Simulation summary

We ran r2SCAN+SOC on the Ta$_\text{Y}^{0}$ defect (site 2 of 2) in Y$_3$TaPt$_{12}$ intermetallic (P4/mmm, no. 123) (32-atom host supercell) and found that its density of states within about 0.4 eV of the Fermi energy is 0.332 states/eV per atom.
When the Hg$_\text{In}$ defect (next to 2 Ir) in BaIrIn$_4$ intermetallic (Pmma, no. 51) (substitution level 1/16) is calculated with HSE06, the density of states within about 0.4 eV of the Fermi energy is 0.338 states/eV per atom.
We ran PBEsol on Ni3In (Pm-3m) and found that its density of states within about 0.4 eV of the Fermi energy is 1.135 states/eV per atom, its spin polarization around the Fermi energy is -29.89 % and its maximum local spin moment is 0.255 μ_B.
We ran PBEsol on a neutral Mn vacancy in Mn2Pd9Ag (P4/mmm) (48-atom cell) and found that its density of states within about 0.4 eV of the Fermi energy is 0.990 states/eV per atom, its spin polarization around the Fermi energy is 3.78 %, its total spin magnetic moment of the cell is 34.14 μ_B and its maximum local spin moment is 3.956 μ_B.
When the Vac$_\text{Fe}^{0}$ defect (site 1 of 2) in YFe$_6$Ga$_6$ intermetallic (Immm, no. 71) (26-atom host supercell) is calculated with PBEsol, the density of states within about 0.4 eV of the Fermi energy is 0.650 states/eV per atom, the spin polarization around the Fermi energy is -21.40 %, the total spin magnetic moment of the cell is 18.56 μ_B and the maximum local spin moment is 1.915 μ_B.
When Cu$_3$AsSe$_4$ (I$\bar{4}$2m, no. 121) is calculated with LDA (VWN), the density of states within about 0.4 eV of the Fermi energy is 0.390 states/eV per atom.
When the Vac$_\text{Si}^{0}$ defect in TaWSi (tantalum tungsten silicide) (Pnma, no. 62) (24-atom host supercell) is calculated with r2SCAN+SOC, the density of states within about 0.4 eV of the Fermi energy is 0.509 states/eV per atom.
When a neutral K vacancy (12-fold site) in K8Na3Tl13 (R-3m) (24-atom cell) is calculated with r²SCAN, the density of states within about 0.4 eV of the Fermi energy is 0.497 states/eV per atom.
When the Bi$_\text{Ge}$ defect (next to 8 Pd and 1 Zr) in ZrPd$_3$Ge$_2$ (zirconium palladium germanide) (Pmc2$_1$, no. 26) (substitution level 1/8) is calculated with HSE06, the density of states within about 0.4 eV of the Fermi energy is 0.371 states/eV per atom.
We ran r2SCAN+SOC on Sb substituting for Si (site 1 of 2) in CaLaAg4Si4 (P4/mmm) (1 in 16) and found that its density of states within about 0.4 eV of the Fermi energy is 0.260 states/eV per atom.
When a neutral Se vacancy (site 3 of 3) in Pt2Se3Te (P2/m) (24-atom cell) is calculated with r2SCAN+rVV10, the density of states within about 0.4 eV of the Fermi energy is 0.305 states/eV per atom.
When a neutral Ni-on-V antisite in VNi3Se4 (P-43m) (32-atom cell) is calculated with OFR2, the density of states within about 0.4 eV of the Fermi energy is 0.872 states/eV per atom.
We ran HSE06 on P substituting for As in HfRhAs (Pnma) (1 in 8) (remark: doubtful) and found that its density of states within about 0.4 eV of the Fermi energy is 0.135 states/eV per atom.
When the Zn$_\text{Au}$ defect in YAu$_2$ intermetallic (I4/mmm, no. 139) (substitution level 1/18) is calculated with r²SCAN, the density of states within about 0.4 eV of the Fermi energy is 0.352 states/eV per atom.
We ran MS0 on the Y$_\text{Sr}$ defect in SrAg$_4$Zn intermetallic (P3m1, no. 156) (substitution level 1/9) and found that its density of states within about 0.4 eV of the Fermi energy is 0.391 states/eV per atom.
When a neutral Ba-on-La antisite (site 1 of 2) in BaLa5S8 (I-4) (28-atom cell) is calculated with HSE06, the density of states within about 0.4 eV of the Fermi energy is 0.423 states/eV per atom.
When a neutral La vacancy in La2Cu3ZnAl4 (P-4m2) (30-atom cell) is calculated with PBEsol, the density of states within about 0.4 eV of the Fermi energy is 0.556 states/eV per atom.
When the (11$\bar{2}$0) surface of ScS (scandium sulfide) (P6$_3$/mmc, no. 194) (film thickness 7.2 Å) is calculated with LDA, the density of states within about 0.4 eV of the Fermi energy is 0.724 states/eV per atom.
When the Pb$_\text{Sn}$ defect in PdAgSn$_4$ intermetallic (P4/mmm, no. 123) (substitution level 1/16) is calculated with SG4 (remark: doubtful), the density of states within about 0.4 eV of the Fermi energy is 0.476 states/eV per atom.
We ran LDA on the Pd$_\text{Cu}$ defect in V$_3$Cu$_2$ intermetallic (I4/mmm, no. 139) (substitution level 1/10) and found that its density of states within about 0.4 eV of the Fermi energy is 0.822 states/eV per atom.
When the Vac$_\text{Ga}^{0}$ defect in SrZnGa intermetallic (Imm2, no. 44) (24-atom host supercell) is calculated with HISS, the density of states within about 0.4 eV of the Fermi energy is 0.378 states/eV per atom.
We ran WC on CaMg$_4$Ge$_3$ (calcium magnesium germanide) (P4/mmm, no. 123) and found that its density of states within about 0.4 eV of the Fermi energy is 0.204 states/eV per atom.
We ran r²SCAN on the Ge$_\text{Bi}$ defect in Cu$_4$BiP$_{10}$ (copper bismuth phosphide) (R3m, no. 160) (substitution level 1/4) and found that its density of states within about 0.4 eV of the Fermi energy is 0.141 states/eV per atom.
When a neutral Rh vacancy (10-fold site) in CuRh2Sn2 (Pmma) (30-atom cell) is calculated with r²SCAN, the density of states within about 0.4 eV of the Fermi energy is 0.449 states/eV per atom.
We ran r2SCAN-L on PuO$_2$ (plutonium oxide) (Fm$\bar{3}$m, no. 225) (remark: doubtful) and found that its density of states within about 0.4 eV of the Fermi energy is 0.806 states/eV per atom and its spin polarization around the Fermi energy is 99.99 %.
We ran PBEsol on Ca$_5$Ir$_3$O$_{12}$ (calcium iridium oxide) (P$\bar{6}$2m, no. 189) and found that its density of states within about 0.4 eV of the Fermi energy is 0.518 states/eV per atom.
When the Va$_\text{V}^{0}$ defect (site 1 of 2) in V$_4$Mo$_5$ intermetallic (C2/m, no. 12) (36-atom host supercell) is calculated with HISS, the density of states within about 0.4 eV of the Fermi energy is 0.585 states/eV per atom.
When the Sr$_\text{La}$ defect (next to 8 Ag and 6 La) in La$_5$Ag$_3$ intermetallic (P4/mmm, no. 123) (substitution level 1/20) is calculated with r2SCAN+SOC, the density of states within about 0.4 eV of the Fermi energy is 1.099 states/eV per atom.
When a neutral S vacancy (next to 3 Nb) in PtNb2S4Se2 (C2/m) (27-atom cell) is calculated with HSE06, the density of states within about 0.4 eV of the Fermi energy is 0.195 states/eV per atom.
When the Vac$_\text{Nb}^{0}$ defect in TiNbCAs (P6$_3$mc, no. 186) (32-atom host supercell) is calculated with PBEsol, the density of states within about 0.4 eV of the Fermi energy is 0.430 states/eV per atom.
When a neutral S vacancy (site 3 of 5) in Sn4S5Te3 (P3m1) (36-atom cell) is calculated with HSE06+D3(BJ), the density of states within about 0.4 eV of the Fermi energy is 0.340 states/eV per atom.
We ran PBEsol on In$_4$N$_2$PSb (Amm2, no. 38) and found that its density of states within about 0.4 eV of the Fermi energy is 0.200 states/eV per atom.